Computed values

## trigonal rubidium sodium beryllium hydride Rb<sub>3</sub>NaBe<sub>2</sub>H<sub>8</sub> in P-3m1
r2SCAN+SOC results
spin splitting of the valence band: 0.00 meV
linear-in-k valence-band spin-splitting parameter: 0.00 eV Å
conduction-band spin splitting: 0.00 meV
spin-splitting strength α in the conduction band: 0.00 eV Å

## alpha-Zn<sub>2</sub>P<sub>2</sub>O<sub>7</sub>
r²SCAN results
calculated E<sub>g</sub>: 4.56 eV

## TiHSeCl in R3m
r2SCAN+rVV10 results
Ti 3d orbital occupancy per atom: 2.8
mean energy of the filled titanium 3d states measured from the valence band edge: -2.93 eV
H 1s orbital occupancy per atom: 1.1
mean energy of the filled hydrogen 1s states measured from the valence band edge: -5.28 eV
Se 4p orbital occupancy per atom: 4.3
mean energy of the filled selenium 4p states measured from the valence band edge: -2.32 eV

## tetragonal barium iridium gallium silicide BaIr<sub>2</sub>GaSi in P4/nmm
r²SCAN results
density of states at the Fermi level: 0.33 per eV per atom

## rhombohedral intermetallic SrNiPdZn in R3m
r²SCAN results
σ<sub>abs</sub>/V for a small spherical nanoparticle in water at λ = 400–700 nm: 22 μm²/μm³
σ<sub>abs</sub>/V for a small spherical nanoparticle in water at λ = 700–1350 nm: 7.9 μm²/μm³

## CaScSi2 in Amm2
r²SCAN results
reflectivity at 450 nm: 40 %
reflectivity at 550 nm: 42 %
reflectivity at 633 nm: 38 %
reflectivity at 650 nm: 38 %

## monoclinic sodium lanthanum rhodium oxide NaLa<sub>2</sub>RhO<sub>6</sub> in P2<sub>1</sub>/c
HSE06 results
calculated smallest valence-to-conduction band separation at the same k-point: 1.40 eV

## orthorhombic scandium zirconium ruthenium germanide Sc<sub>2</sub>ZrRu<sub>3</sub>Ge<sub>3</sub> in Amm2
r²SCAN results
modulus of rigidity (G): 90.8 GPa
E-modulus: 231 GPa
transverse contraction ratio: 0.27
density: 7.96 g cm⁻³
bulk modulus (K): 168 GPa
universal elastic anisotropy index: 0.41

## orthorhombic cesium lithium hafnium sulfide CsLiHfS<sub>3</sub> in Cmcm
r²SCAN results
average Bader volume of Cs: 35.6 Å^3
average Bader volume of Li: 3.1 Å^3
average Bader volume of Hf: 12.6 Å^3
average Bader volume of S: 31.4 Å^3

## rhombohedral intermetallic Zr<sub>2</sub>Co<sub>3</sub>Ru in R-3m
r²SCAN results
ΔE<sub>f</sub>: -0.28 eV per atom

## rhombohedral scandium aluminum fluoride ScAlF<sub>6</sub> in R-3
r²SCAN results
elastic constant C<sub>11</sub>: 66.8 GPa
elastic constant C<sub>12</sub>: -35.9 GPa
elastic constant C<sub>13</sub>: 18.0 GPa
elastic constant C<sub>33</sub>: 104 GPa
elastic constant C<sub>44</sub>: 52.3 GPa
elastic constant C<sub>14</sub>: -25.4 GPa

## tetragonal LaYRh<sub>2</sub>B<sub>2</sub>N<sub>2</sub> in P4mm
r²SCAN results
La 5d orbital occupancy per atom: 1.6
occupied La 5d band centre relative to E<sub>F</sub>: -3.75 eV
La 4f orbital occupancy per atom: 0.2
occupied La 4f band centre relative to E<sub>F</sub>: -2.91 eV
Y 4d orbital occupancy per atom: 1.5
occupied Y 4d band centre relative to E<sub>F</sub>: -3.50 eV

## tetragonal intermetallic Pd<sub>4</sub>Cu<sub>3</sub>Bi in P4/mmm
r²SCAN results
unscreened Drude ħω_p: 4.53 eV
minimum unscreened ħω_p over polarizations: 4.15 eV
plasmonic FOM (−Re ε/Im ε) at 633 nm: 0.41
solar absorptivity of the opaque material: 35 %
visible light transmittance of a 10 nm film: 25 %
width of the photon-energy range with hyperbolic dispersion: 0.00 eV

## triclinic C<sub>16</sub>H<sub>16</sub>N<sub>4</sub>O in P-1
r2SCAN+rVV10 results
mean atomic volume: 9.2 Å3/atom

## orthorhombic SrAu<sub>2</sub>SiS<sub>4</sub> in I222
r2SCAN+rVV10 results
m<sub>e</sub>*: 0.31 m_e

## rhombohedral thallium yttrium gallium chloride Tl<sub>2</sub>YGaCl<sub>6</sub> in R-3
r2SCAN+rVV10 shifted to the HSE06 gap results
refractive index for 589 nm light polarised normal to the c axis: 2.02
refractive index at 589 nm for light polarized along c: 1.98

## Li2TlBiCl6 in R-3
r2SCAN+rVV10 results
m<sub>e</sub>*: 1.00 m_e

## triclinic C<sub>10</sub>H<sub>11</sub>AuIN<sub>3</sub> in P-1
r2SCAN+rVV10 results
H 1s orbital occupancy per atom: 0.7
mean energy of the filled hydrogen 1s states measured from the valence band edge: -6.56 eV
I 5p orbital occupancy per atom: 5.5
mean energy of the filled iodine 5p states measured from the valence band edge: -1.75 eV

## Ba3Rh2In4 in C2/m
r²SCAN results
ρλ product along the least favorable axis: 45.5 ×10⁻¹⁶ Ω m²

## rhombohedral Hf<sub>8</sub>CN<sub>4</sub> in R-3m
r²SCAN results
ρλ product along the least favorable axis: 17.4 ×10⁻¹⁶ Ω m²

## hexagonal intermetallic CaLaPd<sub>4</sub>In<sub>2</sub> in P-6m2
r²SCAN results
optical dielectric constant (real part, 633 nm): -6.8
ε<sub>2</sub> at 633 nm: 9.0

## rhombohedral intermetallic Cs<sub>8</sub>Ga<sub>11</sub> in R-3c
HSE06 results
calculated E<sub>g</sub>: 0.00 eV

## orthorhombic intermetallic Nb<sub>5</sub>Zn in Cmmm
r²SCAN results
reflectivity at 450 nm: 54 %
reflectivity at 550 nm: 62 %
reflectivity at 633 nm: 66 %
reflectivity at 650 nm: 66 %

## orthorhombic rubidium radium chloride Rb<sub>4</sub>RaCl<sub>6</sub> in Cmcm
r2SCAN+rVV10 results
electric field gradient (EFG) V<sub>zz</sub> at radium nuclei: -18.5 ×10²¹ V/m²
radium electric field gradient (EFG) asymmetry parameter: 0.51